Calculations on Cr2Rh3Pt4 (C2/m, #12) with PET-OMat-S (machine-learned potential) (remark: not the ground state) yield an atomic volume of 14.4 Å^3/atom.

With HSE12s, we obtain for Hf at the Ta position in TaW2Mo (P4/mmm, #123) (on 1 of 8 sublattice sites) a DOS near EF (about ±0.4 eV) of 0.364 states/eV per atom.

With DFT-PBEsol, we obtain for KAsSeO6 (P312, #149) an arithmetic mean of the Voigt and Reuss shear moduli of 36.51 GPa, a VRH-averaged elastic modulus E of 92.95 GPa, an elastic stiffness constant C11 of 218.7 GPa, an elastic stiffness constant C12 of 86.57 GPa and an elastic stiffness constant C13 of 19.88 GPa.

Calculations on neutral C at an interstitial site in Mg2Ag3In (Cmmm, #65) (periodic cell with 36 atoms) with DFT (LDA) yield a DOS near EF (about ±0.4 eV) of 0.272 states/eV per atom.

With SevenNet-0 (machine-learned potential), we obtain for the (110) surface of TaRuCoGa (F-43m) (6.4 Å film) a surface energy of 1.65 J/m².

Calculations on the PdHg(001) surface (P213, #198) (13.0-Å-thick slab) with r²SCAN+SOC (remark: doubtful: it includes the strain energy of another functional's geometry) yield a surface energy of 0.77 J/m².

With rev-vdW-DF2, we obtain for Cd at the In position (8-fold site) in La3Zn8In3 (C2/m, #12) (on 1 of 6 sublattice sites) a DOS near EF (about ±0.4 eV) of 0.522 states/eV per atom.

With DFT-r2SCAN, we obtain for a neutral B vacancy in wurtzite boron monophosphide (P63mc, #186) (periodic cell with 36 atoms) a total magnetic moment per cell of 1.072 μB and a highest spin moment of any atom of 0.196 μB.

Calculations on ordered Mg0.5Zn0.5Ge0.5Si0.5As2 (I-4, #82) with WC yield an enthalpy of formation of -0.18 eV atom⁻¹.

Calculations on ordered In0.2Ga0.8P0.8As0.2 (Cm, #8) with SCAN+rVV10 yield a me* of 0.09 m0.

Calculations on SrY2Te4 (P2/m, #10) with DFT-r2SCAN yield a unit-cell parameter a of 7.579 Å, a length of lattice vector b of 4.465 Å and a unit cell dimension c of 8.068 Å.

With DFT (LDA), we obtain for Ba3Sr2CaPd3Ag3 (C2) (remark: doubtful: it includes the strain energy of another functional's geometry) a mixing energy relative to BaSrPdAg and BaCaPdAg in the Amm2 structure of 1.285 meV atom⁻¹.